Computed values

At the r2SCAN meta-GGA level, ZnWN2 in P3m1 shows a shear modulus of 84 GPa and a Young's modulus of elasticity of 229 GPa.
At the r2SCAN+rVV10 level, FeGeTe3 in Pca2_1 shows a net spin moment of 0.00 μ_B/atom.
According to r2SCAN meta-GGA, soda niter (NaNO3) has a compression modulus of 32 GPa. Experimentally, it has a bulk modulus of 26.7 GPa.
At the r2SCAN+rVV10 level, NiGaTe2 in I4/mmm shows an average volume per atom of 22.9 Å3/atom.
At the HSE06 hybrid DFT level, rock-salt calcium monotelluride shows a computed min. direct gap of 3.51 eV.
At the r2SCAN meta-GGA level, CoAlB in Pmmm (remark: the magnetic order is undecided) shows a net spin moment of 0.23 μ_B/atom.
According to r2SCAN+rVV10, Sb2SiSe5 in P2_1/m has a formation enthalpy of -0.34 eV/atom.
According to r2SCAN meta-GGA, AgAlO2 (silver aluminium oxide) in Pna2_1 has a net spin moment of 0.00 μ_B/atom.
At the r2SCAN+rVV10 level, NiVTeS3 in P4mm shows a net spin moment of 0.15 μ_B/atom.
According to r2SCAN meta-GGA, BaZn3O4 in I-42m has a crystal density of 5.97 g/cm^3, an energy relative to competing phases of 122 meV atom⁻¹ and an energy of cohesion of 4.05 eV/atom.
According to r2SCAN meta-GGA, Zn2Ti3O8 in P-4 has a shear modulus of 17 GPa and a Young's modulus of elasticity of 46 GPa.
At the r2SCAN+rVV10 level, SrSb2Te4 in P3121 shows an average volume per atom of 37.9 Å3/atom.
At the r2SCAN+U level, CuFe3O5 in P-62m shows a crystal density of 3.02 g/cm^3 and an energy relative to competing phases of 326 meV atom⁻¹.
According to r2SCAN meta-GGA, BaSc2ZrO6 in C2/m has a formation enthalpy of -3.60 eV/atom.
According to r2SCAN+rVV10, BaAu2Ge in I-42d has a crystal density of 9.09 g/cm^3, an energy relative to competing phases of 263 meV atom⁻¹, an energy of cohesion of 3.85 eV/atom and a D(E_F) of 0.16 per eV per atom.
According to r2SCAN meta-GGA, a (0 0 1)-oriented Zr2TiVMo4N3 surface in P4/mmm has a surface formation energy of 1.67 J m-2.
According to r2SCAN meta-GGA, ScNi5 in P6_3mc has a computed electronic band gap of 0.00 eV.
According to r2SCAN+U, MnFe6In3GaTiO18 in P3 has a compression modulus of 195 GPa.
At the r2SCAN meta-GGA level, Nb3In6Si in P2/m shows an average volume per atom of 21.2 Å3/atom.
According to r2SCAN meta-GGA, Be3N2 in P-3m1 has a crystal density of 2.89 g/cm^3, an energy relative to competing phases of 229 meV atom⁻¹ and an energy of cohesion of 5.19 eV/atom. In the lab, Be3N2 (cubic D5_3, Ia-3) shows a density of 2.73 g/cm³.
At the HSE06 hybrid DFT level, Ba2Zn4Mn2As2Te5 in I-4m2 shows a computed electronic band gap of 1.35 eV.
At the r2SCAN+U level, Na2Cu3O4 in C2/m shows an energy lowering from the most stable collinear to a spiral spin structure of 1.5 meV per magnetic atom, a spin rotation per unit length along the spiral propagation direction of 200 ° per nm, a spin-spiral wavelength λ of 18 angstrom and a canting angle from collinear alignment of the spin spiral's closest spins that rotate relative to each other of 58 deg.
According to r2SCAN+rVV10, Te2SO3 in P-6m2 has a crystal density of 3.64 g/cm^3, an energy relative to competing phases of 439 meV atom⁻¹, an energy of cohesion of 3.24 eV/atom and a D(E_F) of 0.53 per eV per atom.
According to r2SCAN+rVV10, Mo2N (dimolybdenum nitride) in P6_3/mmc has a net spin moment of 0.00 μ_B/atom.
According to r2SCAN meta-GGA, BaMn4O12 in Im-3m has a maximum local moment m_max of 2.11 μB, a saturation magnetic polarisation J_s of 0.00 T, a magnitude of the spin polarisation P at the Fermi energy of 100 % and a ferromagnetic stabilization energy relative to the lowest competing magnetic order of -104 meV per magnetic atom.
According to r2SCAN meta-GGA, SrInO2(NO2) in P2_1/c has an average volume per atom of 14.5 Å3/atom.
At the r2SCAN meta-GGA level, Ba2Ca3O5 in C2/m shows a crystal density of 4.79 g/cm^3, an energy relative to competing phases of 43 meV atom⁻¹ and an energy of cohesion of 5.45 eV/atom.
According to r2SCAN meta-GGA, Ca2Pd2O5 in Pm has a formation enthalpy of -1.77 eV/atom.
According to r2SCAN meta-GGA, Zn3O in Cmcm has a computed electronic band gap of 0.00 eV.
At the r2SCAN meta-GGA level, Cu3SiO3 in P222_1 shows a formation enthalpy of -1.20 eV/atom.
According to AFQMC on cohesion (with the RPA's size correction), ZnBeWMoN4 in P3m1 has an atomisation energy per atom calculated with AFQMC of 5.62 eV/atom and a correlation fraction of the cohesive energy (E_coh^corr/E_coh) of 63 %.
According to r2SCAN, from the elastic constants, Zr2VAl3 in P6_3/mmc has a longitudinal sound velocity v_l (polycrystalline average) of 7.05 km/s, a shear-wave speed in the polycrystal of 4.33 km/s and a θ_D from the elastic constants C_ij of 544 K.